DFT results

[DFT (r2SCAN)] BiRhWO6 (P3): cell volume per atom = 13.1 Å³ per atom